Relaxed structures from a DFT study of N on O's site next to Zn on Ga's site in Ga2O3 (C2/m); on the Ga site with 4 O at a mean 1.84 Å and the O site with 3 Ga at a mean 1.91 Å

They can include metastable forms, forms that only their symmetry keeps from distorting, and reference structures, such as a clean host or a free molecule. Many lattices were held, and may come from another functional. Learned potentials proposed many of the starting structures, and made any amorphous part.

A supercell with the defect (67 Ga, 1 N, 101 O and 1 Zn atoms, charge +2, net moment 2 μB), relaxed in HSE06:
170
Lattice="-3.3507 -4.5598 -11.2842 -1.3888 -12.1593 5.641 -10.8679 6.0797 -5.6454" pbc="T T T"
Ga -13.529 1.514 -15.268
O -13.061 -4.558 -13.486
O -13.069 -1.521 -13.504
O -13.078 1.511 -13.5
Ga -10.182 -3.046 -12.925
Ga -10.156 0.006 -12.945
O -9.184 -4.567 -12.628
O -9.184 -1.526 -12.639
Ga -13.404 -6.068 -12.311
Ga -13.408 -3.035 -12.339
Ga -13.369 -0.018 -12.342
O -11.534 -3.016 -11.65
O -11.501 0.011 -11.655
O -11.525 -6.083 -11.629
O -5.337 -4.549 -11.561
O -7.325 -6.105 -11.056
O -13.591 -7.612 -10.908
O -13.58 -4.553 -10.923
O -7.396 -3.088 -10.862
O -13.569 -1.505 -10.936
Ga -5.494 -6.264 -10.447
Ga -5.501 -2.883 -10.446
Ga -11.665 1.509 -10.265
Ga -11.673 -10.637 -10.226
Ga -11.702 -7.608 -10.208
Ga -11.705 -4.537 -10.217
Ga -11.677 -1.521 -10.235
Zn -8.897 -6.065 -9.977
O -9.83 -7.66 -9.866
O -3.7 -6.071 -9.869
O -9.844 -4.466 -9.892
O -9.761 -1.505 -9.895
O -9.762 1.512 -9.914
Ga -8.773 -9.105 -9.61
Ga -8.789 -3.031 -9.586
Ga -8.766 0.002 -9.62
O -12.013 -12.155 -9.071
O -12.064 -9.137 -9.063
O -5.882 -7.635 -9.139
O -12.059 -6.073 -9.07
O -12.077 -3.013 -9.069
O -5.893 -1.539 -9.118
O -12.033 0.008 -9.092
O -11.998 3.034 -9.123
O -6.443 -4.971 -8.617
N -7.555 -5.504 -8.327
O -8.314 -12.171 -7.872
O -8.279 0.027 -7.851
O -8.312 -9.105 -7.815
O -8.325 -2.994 -7.792
Ga -5.452 -7.62 -7.357
Ga -11.511 3.011 -7.37
Ga -5.438 -10.641 -7.308
Ga -11.533 -9.116 -7.322
Ga -11.557 -6.074 -7.322
Ga -11.56 -3.031 -7.321
Ga -5.479 -1.525 -7.328
Ga -11.569 -0.007 -7.319
O -10.512 -7.576 -7.055
O -10.531 -4.563 -7.059
O -4.457 -3.047 -7.081
O -4.443 -12.15 -7.016
O -10.549 -10.634 -7.008
O -4.462 -9.117 -7.023
O -4.432 -6.116 -7.026
O -10.57 -1.516 -7.011
O -10.55 1.495 -7.037
O -10.585 4.551 -7.001
Ga -5.34 -4.583 -6.933
Ga -8.684 -13.672 -6.728
Ga -8.644 -10.683 -6.712
Ga -2.499 -3.037 -6.711
Ga -8.662 -1.445 -6.676
Ga -8.655 1.533 -6.671
Ga -8.712 -7.764 -6.498
Ga -8.732 -4.374 -6.513
O -6.769 -13.636 -6.08
O -6.82 -7.531 -6.07
O -6.778 -10.623 -5.997
O -12.876 -9.113 -6.033
O -12.887 -6.086 -6.022
O -6.775 -1.523 -5.989
O -6.776 1.531 -5.983
O -6.827 -4.535 -5.896
O -8.853 -6.064 -5.386
O -8.817 -12.171 -5.289
O -2.71 -4.549 -5.305
O -2.692 -1.529 -5.31
O -8.825 0.011 -5.272
O -8.842 3.052 -5.264
O -8.822 -9.154 -5.206
O -8.847 -2.989 -5.198
Ga -6.948 -12.121 -4.584
Ga -13.06 -7.599 -4.624
Ga -6.929 0.021 -4.582
Ga -6.941 3.043 -4.573
Ga -6.918 -9.142 -4.549
Ga -6.945 -6.067 -4.549
Ga -6.947 -3.005 -4.503
O -5.045 -12.161 -4.281
O -5.029 -9.109 -4.285
O -11.134 -7.603 -4.307
O -5.027 -6.06 -4.312
O -11.147 -4.554 -4.303
O -5.02 -3.055 -4.302
O -11.173 -1.505 -4.265
O -5.023 0.001 -4.269
O -11.165 1.511 -4.283
O -5.092 -15.221 -4.229
Ga -4.064 -13.684 -3.981
Ga -4.049 -10.641 -3.984
Ga -4.033 -7.589 -3.994
Ga -10.181 -6.074 -3.989
Ga -4.009 -4.562 -3.967
Ga -4.033 -1.52 -4.022
Ga -10.168 0.004 -3.973
Ga -10.189 3.034 -3.983
Ga -10.196 -9.133 -3.932
Ga -10.216 -3.019 -3.928
O -7.291 -7.592 -3.45
O -7.285 -10.639 -3.41
O -7.314 -4.559 -3.395
O -7.283 -1.491 -3.413
O -7.276 1.523 -3.418
O -3.54 -1.526 -2.265
O -3.598 -13.684 -2.218
O -3.609 -10.647 -2.21
O -9.713 -9.106 -2.181
O -3.603 -7.595 -2.218
O -9.727 -6.078 -2.219
O -3.581 -4.578 -2.208
O -9.727 -3.036 -2.179
O -3.57 1.501 -2.186
Ga -6.837 -7.6 -1.656
Ga -6.824 -10.647 -1.632
Ga -6.837 -4.559 -1.62
Ga -6.847 -1.511 -1.641
O -5.856 -12.184 -1.383
O -5.846 -9.118 -1.38
O -5.847 -6.082 -1.382
O -11.977 -4.556 -1.356
O -5.843 -3.031 -1.375
Ga -3.938 -12.165 -1.061
Ga -3.929 -9.122 -1.066
Ga -3.923 -3.052 -1.107
Ga -3.921 -0.032 -1.072
Ga -10.053 -7.59 -1.029
Ga -3.942 -6.093 -1.043
Ga -10.056 -4.561 -1.035
O -2.03 -9.137 -0.383
O -8.169 -7.593 -0.355
O -2.039 -6.101 -0.371
O -1.993 -3.121 -0.447
O -8.188 -4.576 -0.349
O -4.092 -7.615 0.345
O -4.091 -10.657 0.356
O -10.242 -6.087 0.362
O -4.092 -4.568 0.355
Ga -2.203 -10.651 1.018
Ga -2.207 -7.614 1.026
Ga -2.208 -4.632 1.029
O -6.412 -9.129 1.384
O -6.409 -6.076 1.386
Ga -5.432 -7.6 1.637
Ga -5.418 -10.644 1.666
O -2.521 -12.166 2.2
O -2.535 -9.135 2.175
O -2.568 -6.109 2.209
Ga -2.05 -9.104 3.926
Ga -2.068 -12.163 3.971

A supercell with the defect (67 Ga, 1 N, 101 O and 1 Zn atoms, charge +2), relaxed in HSE06:
170
Lattice="-3.3507 -4.5598 -11.2842 -1.3888 -12.1593 5.641 -10.8679 6.0797 -5.6454" pbc="T T T"
Ga -13.55 -1.519 -15.268
Ga -13.531 1.511 -15.269
O -13.056 -4.559 -13.487
O -13.081 -1.518 -13.503
O -13.084 1.51 -13.499
Ga -10.181 -3.047 -12.925
Ga -10.162 0.004 -12.942
O -9.187 -4.57 -12.627
O -9.186 -1.526 -12.636
Ga -13.402 -6.067 -12.311
Ga -13.402 -3.036 -12.34
Ga -13.376 -0.014 -12.338
O -11.507 0.009 -11.653
O -11.519 -6.082 -11.629
O -5.34 -4.539 -11.584
O -11.532 -3.016 -11.65
O -7.342 -6.11 -11.095
O -13.591 -7.611 -10.908
O -13.578 -4.556 -10.921
O -13.572 -1.507 -10.932
O -7.39 -3.104 -10.849
Ga -5.491 -2.88 -10.467
Ga -5.53 -6.231 -10.409
Ga -11.671 1.511 -10.254
Ga -11.675 -10.639 -10.225
Ga -11.711 -7.615 -10.204
Ga -11.707 -4.537 -10.212
Ga -11.68 -1.519 -10.233
Zn -8.949 -6.076 -10.094
O -9.844 -7.673 -9.86
O -3.709 -6.066 -9.871
O -9.848 -4.469 -9.873
O -9.762 -1.507 -9.894
O -9.766 1.51 -9.913
Ga -8.773 -9.108 -9.608
Ga -8.793 -3.032 -9.588
Ga -8.769 0.002 -9.622
O -12.015 -12.156 -9.068
O -12.074 -9.142 -9.06
O -5.89 -7.645 -9.111
O -12.06 -6.075 -9.069
O -12.077 -3.013 -9.068
O -5.883 -1.543 -9.124
O -12.032 0.006 -9.087
O -11.994 3.037 -9.112
N -6.432 -5.105 -8.663
O -7.566 -5.492 -8.397
O -8.318 -12.167 -7.877
O -8.283 0.026 -7.854
O -8.322 -9.107 -7.811
O -8.309 -3.011 -7.796
Ga -11.523 3.016 -7.35
Ga -5.442 -10.646 -7.308
Ga -11.54 -9.12 -7.319
Ga -5.438 -7.632 -7.331
Ga -11.553 -6.075 -7.323
Ga -11.557 -3.033 -7.321
Ga -5.471 -1.523 -7.332
Ga -11.566 -0.008 -7.315
O -10.519 -7.581 -7.052
O -10.524 -4.564 -7.061
O -4.458 -3.046 -7.067
O -4.441 -12.151 -7.018
O -10.554 -10.637 -7.006
O -4.455 -9.13 -7.01
O -4.439 -6.113 -7.005
Ga -5.374 -4.575 -6.996
O -10.563 -1.52 -7.016
O -10.557 1.499 -7.031
O -10.582 4.552 -7.005
Ga -8.685 -13.666 -6.738
Ga -8.65 -10.684 -6.713
Ga -2.505 -3.039 -6.709
Ga -8.656 -1.45 -6.684
Ga -8.661 1.532 -6.671
Ga -8.725 -7.773 -6.487
Ga -8.732 -4.37 -6.496
O -6.77 -13.633 -6.092
O -6.83 -7.527 -6.073
O -6.782 -10.623 -5.997
O -12.88 -9.113 -6.029
O -12.886 -6.083 -6.026
O -6.774 -1.521 -5.997
O -6.78 1.532 -5.984
O -6.835 -4.539 -5.903
O -8.859 -6.066 -5.387
O -8.817 -12.174 -5.29
O -2.707 -4.548 -5.298
O -2.69 -1.527 -5.315
O -8.827 0.013 -5.275
O -8.847 3.053 -5.26
O -8.828 -9.159 -5.198
O -8.849 -2.981 -5.197
Ga -6.949 -12.121 -4.583
Ga -13.062 -7.601 -4.62
Ga -6.941 -6.067 -4.553
Ga -6.932 0.024 -4.588
Ga -6.946 3.044 -4.571
Ga -6.924 -9.143 -4.54
Ga -6.943 -3.008 -4.51
O -5.046 -12.161 -4.284
O -5.034 -9.108 -4.283
O -11.135 -7.602 -4.307
O -5.031 -6.066 -4.299
O -11.144 -4.55 -4.304
O -5.026 -3.053 -4.297
O -11.174 -1.5 -4.267
O -5.027 0.004 -4.273
O -11.169 1.514 -4.277
O -5.09 -15.221 -4.233
Ga -4.065 -13.684 -3.981
Ga -4.051 -10.64 -3.988
Ga -4.034 -7.59 -3.989
Ga -10.184 -6.072 -3.988
Ga -4.018 -4.562 -3.974
Ga -4.037 -1.519 -4.036
Ga -10.168 0.008 -3.974
Ga -10.205 -9.134 -3.926
Ga -10.218 -3.013 -3.928
O -7.286 -10.642 -3.408
O -7.293 -7.59 -3.45
O -7.314 -4.559 -3.399
O -7.285 -1.49 -3.424
O -7.275 1.523 -3.417
O -3.531 -1.523 -2.286
O -3.601 -13.685 -2.22
O -3.61 -10.645 -2.214
O -9.714 -9.109 -2.178
O -3.603 -7.594 -2.215
O -9.728 -6.079 -2.22
O -3.582 -4.575 -2.213
O -9.726 -3.033 -2.179
O -3.583 1.507 -2.192
Ga -6.838 -7.598 -1.655
Ga -6.853 -1.512 -1.656
Ga -6.824 -10.645 -1.629
Ga -6.838 -4.558 -1.622
O -5.853 -12.18 -1.384
O -5.848 -9.116 -1.382
O -5.848 -6.08 -1.38
O -11.973 -4.554 -1.36
O -5.845 -3.028 -1.379
Ga -3.934 -12.164 -1.066
Ga -3.929 -9.12 -1.068
Ga -3.916 -3.046 -1.122
Ga -3.915 -0.035 -1.093
Ga -10.055 -7.591 -1.028
Ga -3.943 -6.088 -1.044
Ga -10.054 -4.562 -1.038
O -2.028 -9.136 -0.386
O -8.171 -7.593 -0.355
O -2.039 -6.097 -0.371
O -8.191 -4.579 -0.351
O -1.998 -3.105 -0.423
O -4.092 -7.613 0.345
O -4.091 -10.653 0.354
O -10.243 -6.088 0.362
O -4.094 -4.568 0.358
Ga -2.201 -10.648 1.013
Ga -2.208 -7.607 1.025
Ga -2.21 -4.62 1.033
O -6.416 -9.126 1.381
O -6.414 -6.076 1.387
Ga -5.435 -7.599 1.631
Ga -5.423 -10.641 1.658
O -2.515 -12.162 2.195
O -2.532 -9.132 2.171
O -2.569 -6.106 2.209
Ga -2.044 -9.104 3.919
Ga -2.063 -12.163 3.966
